{"formula": "BSe", "sg": "R-3m", "case": "under 2 GPa", "xc": "rev-vdW-DF2", "electron effective mass [m_0]": 0.31}
{"formula": "CsSrBi", "sg": "P4/nmm", "case": "under 3 GPa", "xc": "hybrid DFT (HSE06)", "electron effective mass [m_0]": 0.19}
{"formula": "C10H8I2N2Ni", "sg": "C2/c", "xc": "HISS+SOC", "remark": "doubtful", "electron effective mass [m_0]": 3.57}
{"formula": "LiS", "sg": "P6_3/mmc", "case": "+3% isotropic strain within the (0001) plane", "xc": "hybrid DFT (HSE06)", "electron effective mass [m_0]": 0.65}